Calculated properties

rev-vdW-DF2 gives C1 Mo1 V1 [P3m1] (1 + 1 superlattice) (remark: doubtful: it includes the strain energy of another functional's geometry) an energy of formation of -0.36 eV/atom.
PET-OMAD-S (machine-learned potential) predicts that ordered CaAlGaSn0.5Ge0.5 [Cmm2] (2 + 2 superlattice) has an energy of formation of -0.31 eV/atom.
WC gives intermetallic WRh2 [Cmcm] (remark: doubtful: it includes the strain energy of another functional's geometry) an energy of formation of -0.27 eV/atom.
AM05 predicts that ordered MgS0.5Se0.25Te0.25 [P-4m2] has an energy of formation of -1.15 eV/atom.
optPBE-vdW predicts that Sc2Ti2GaGe (scandium titanium gallium germanide) [P4mm] (1 + 1 superlattice) (remark: doubtful: it includes the strain energy of another functional's geometry) has an energy of formation of -0.58 eV/atom.
rev-vdW-DF2 predicts that Cd2 Co2 Cu1 Fe2 Ni1 [P-4m2] (remark: doubtful: it includes the strain energy of another functional's geometry) has an energy of formation of 0.24 eV/atom.
DFT (PBEsol) predicts that intermetallic IrAl5 [P4/mmm] has an energy of formation of -0.29 eV/atom.
DFT (PBEsol) gives intermetallic Co3Ni3Cu2 [Pmm2] (1 + 1 superlattice) an energy of formation of 0.08 eV/atom.
DFT (PBEsol) predicts that intermetallic IrCo2Ni2 [P4/m] (1 + 1 superlattice) has an energy of formation of 0.03 eV/atom.
DFT (r2SCAN) gives Mo2NiPt [Pmm2] (3 + 3 superlattice) an energy of formation of -0.14 eV/atom.
PET-OMat-S (machine-learned potential) predicts that intermetallic NiZn3 [I4/mmm] has an energy of formation of -0.17 eV/atom.
DFT (r2SCAN) predicts that intermetallic BaLa2Co [R3m] has an energy of formation of 0.05 eV/atom.
SevenNet-0 (machine-learned potential) gives WPt2Co [Ama2] an energy of formation of -0.27 eV/atom.
DFT (r2SCAN) predicts that As1 Co2 P1 Ti1 [P3m1] (1 + 1 superlattice) has an energy of formation of -0.62 eV/atom.
DFT (PBEsol) predicts that As1 In3 P2 [I-4m2] has an energy of formation of -0.19 eV/atom.
DFT (r2SCAN) gives ordered Sr0.5Ca0.5O [P-3m1] (3 + 3 superlattice) an energy of formation of -3.10 eV/atom.